Simulation summary

At the DFT (r2SCAN) level, Ba2GeO4 in P2_1/c shows an average Bader charge of Ba of 1.61 e, an average Bader charge of Ge of 2.37 e and an average Bader charge of O of -1.39 e.
According to DFT (r2SCAN), Sc2MgAl5 in Amm2 has an average Bader charge of Sc of 1.28 e, an average Bader charge of Mg of 1.46 e and an average Bader charge of Al of -0.80 e.
According to DFT (r2SCAN), Hf8Co2Pt in C2/m has an average Bader charge of Hf of 0.89 e, an average Bader charge of Co of -2.23 e and an average Bader charge of Pt of -2.66 e.
At the r²SCAN+rVV10 level, Cs2TiSe2S in P-1 shows an average Bader charge of Cs of 0.81 e, an average Bader charge of Ti of 1.72 e, an average Bader charge of Se of -1.10 e and an average Bader charge of S of -1.14 e.
According to DFT (r2SCAN), ErYCu2O4 in P-3m1 has an average Bader charge of Er of 2.20 e, an average Bader charge of Y of 2.23 e, an average Bader charge of Cu of 0.55 e and an average Bader charge of O of -1.38 e.
At the DFT (r2SCAN) level, Ca3Pd2Cu7 in R-3m shows an average Bader charge of Ca of 1.33 e, an average Bader charge of Pd of -0.61 e and an average Bader charge of Cu of -0.40 e.
According to r²SCAN+rVV10, CsMn4S8 in R-3m has an average Bader charge of Cs of 0.87 e, an average Bader charge of Mn of 1.34 e and an average Bader charge of S of -0.78 e.
At the DFT (r2SCAN) level, ZrS2 in Fd-3m shows an average Bader charge of Zr of 2.20 e and an average Bader charge of S of -1.10 e.
At the DFT (r2SCAN) level, CaSc2HfS6 in R3 shows an average Bader charge of Ca of 1.53 e, an average Bader charge of Sc of 1.90 e, an average Bader charge of Hf of 2.30 e and an average Bader charge of S of -1.27 e.
According to r²SCAN+rVV10, RhIrBi6 in P-1 has an average Bader charge of Rh of -0.54 e, an average Bader charge of Ir of -0.82 e and an average Bader charge of Bi of 0.23 e.
According to r²SCAN+rVV10, C10H20O2 in P2_1 has an average Bader charge of C of 0.12 e, an average Bader charge of H of 0.06 e and an average Bader charge of O of -1.21 e.
According to DFT (r2SCAN), ordered Ga0.25Al1.75O3 in R-3 has an average Bader charge of Ga of 2.01 e, an average Bader charge of Al of 2.59 e and an average Bader charge of O of -1.68 e.
According to DFT (r2SCAN), Zr4Au3In in P4/mmm has an average Bader charge of Zr of 1.32 e, an average Bader charge of Au of -1.54 e and an average Bader charge of In of -0.64 e.
At the DFT (r2SCAN) level, Ba2AlGe in P2_1/m shows an average Bader charge of Ba of 1.12 e, an average Bader charge of Al of -0.20 e and an average Bader charge of Ge of -2.04 e.
At the r²SCAN+rVV10 level, MgSnBr4 in P2/m shows an average Bader charge of Mg of 1.72 e, an average Bader charge of Sn of 1.17 e and an average Bader charge of Br of -0.72 e.
At the DFT (r2SCAN) level, SrPdPt2Ge2 in P-3m1 shows an average Bader charge of Sr of 1.45 e, an average Bader charge of Pd of -0.09 e, an average Bader charge of Pt of -1.01 e and an average Bader charge of Ge of 0.33 e.
At the DFT (r2SCAN) level, Y4Ni4Al in C2/m shows an average Bader charge of Y of 1.49 e, an average Bader charge of Ni of -1.65 e and an average Bader charge of Al of 0.64 e.
According to r²SCAN+U, Sr2Pb2YCu3O8 in Pmna has an average Bader charge of Sr of 1.62 e, an average Bader charge of Pb of 1.17 e, an average Bader charge of Y of 2.23 e, an average Bader charge of Cu of 0.91 e and an average Bader charge of O of -1.32 e.
At the DFT (r2SCAN) level, Sr3Ag3Au in C2/m shows an average Bader charge of Sr of 1.34 e, an average Bader charge of Ag of -0.98 e and an average Bader charge of Au of -1.09 e.
At the r²SCAN+rVV10 level, CaYb2SbBr3 in P4/mmm shows an average Bader charge of Ca of 1.47 e, an average Bader charge of Yb of 1.46 e, an average Bader charge of Sb of -1.90 e and an average Bader charge of Br of -0.83 e.
At the DFT (r2SCAN) level, Ga2AlSn in R-3m shows an average Bader charge of Ga of -0.43 e, an average Bader charge of Al of 0.81 e and an average Bader charge of Sn of 0.06 e.
According to r²SCAN+U+rVV10, C7H14MnO12 in P-1 has an average Bader charge of Mn of 1.63 e, an average Bader charge of H of 0.57 e, an average Bader charge of C of 0.80 e and an average Bader charge of O of -1.26 e.
According to r²SCAN+rVV10, Ag2HgSnTeS3 in Cm has an average Bader charge of Ag of 0.37 e, an average Bader charge of Hg of 0.46 e, an average Bader charge of Sn of 1.38 e, an average Bader charge of Te of -0.27 e and an average Bader charge of S of -0.77 e.
According to DFT (r2SCAN), Hf6Pd7Al16 in Fm-3m has an average Bader charge of Hf of 1.12 e, an average Bader charge of Pd of -3.62 e and an average Bader charge of Al of 1.16 e.
At the r²SCAN+rVV10 level, KTl2VS4 in Pmn2_1 shows an average Bader charge of K of 0.83 e, an average Bader charge of Tl of 0.61 e, an average Bader charge of V of 1.62 e and an average Bader charge of S of -0.92 e.
According to DFT (r2SCAN), SrCPH6I3 in Pm has an average Bader charge of Sr of 1.56 e, an average Bader charge of C of -0.78 e, an average Bader charge of P of 2.68 e, an average Bader charge of H of -0.19 e and an average Bader charge of I of -0.77 e.
At the DFT (r2SCAN) level, Zr2PtAu3 in P4mm shows an average Bader charge of Zr of 1.86 e, an average Bader charge of Pt of -1.10 e and an average Bader charge of Au of -0.87 e.
According to DFT (r2SCAN), ZnP2N4 in R-3 has an average Bader charge of Zn of 1.24 e, an average Bader charge of P of 3.66 e and an average Bader charge of N of -2.14 e.
At the r²SCAN+rVV10 level, C22H36N4O12 in P-1 shows an average Bader charge of C of 0.57 e, an average Bader charge of H of 0.20 e, an average Bader charge of O of -1.26 e and an average Bader charge of N of -1.14 e.
At the r²SCAN+rVV10 level, C4H14O6P2Sn in P2_1/c shows an average Bader charge of Sn of 2.17 e, an average Bader charge of H of -0.04 e, an average Bader charge of C of -0.01 e, an average Bader charge of P of 3.65 e and an average Bader charge of O of -1.48 e.
According to DFT (r2SCAN), Zr3RhGa5 in P-62m has an average Bader charge of Zr of 1.44 e, an average Bader charge of Rh of -1.34 e and an average Bader charge of Ga of -0.60 e.
At the DFT (r2SCAN) level, YScNiRu in P4mm shows an average Bader charge of Y of 1.48 e, an average Bader charge of Sc of 1.49 e, an average Bader charge of Ni of -1.32 e and an average Bader charge of Ru of -1.65 e.